- 4H-SiC, doped with 10^19.4 cm⁻³ Al, grown at 1800 °C with anion share 1 and 10^−1 bar of hydrogen, annealed at 1200 °C: HSE06 defect energies in mass action (remark: hydrogen from H2 or its compound with the anion, whichever gives it the lower chemical potential) log10 of the free hole concentration p in cm⁻³ 18.21, log₁₀ of the concentration of compensating charges in cm⁻³ 15.34, supersaturation (μ − μ$_{sat}$) -0.304 eV
- WS2, doped with 10^20.55 cm⁻³ Nb, grown at 1100 °C with anion share 0.95 and 10^−3.5 bar of hydrogen, annealed at 425 °C: VASP (PBEsol with hybrid band edges) (remark: hydrogen from H2 or its compound with the anion, whichever gives it the lower chemical potential) log10 of the free hole concentration p in cm⁻³ 20.55, acceptor ionisation energy 0.186 eV, supersaturation (μ − μ$_{sat}$) 0.0211 eV